Formula  Symmetry  System  Functional  min. optical phonon freq. at Γ (imag. as negative) [cm^-1]
GaBP2  R3m  -  GGA-PBE  128.8
Mg2CdZnO4  P4/mmm  -3% biaxial strain in the (001) plane  SevenNet-l3i5 (machine-learned potential)  -101.5
B2NP  P-6m2  -  rev-vdW-DF2  -209.7
LiPdGa2  Fm-3m  at 5 GPa  DFT-LDA  169.3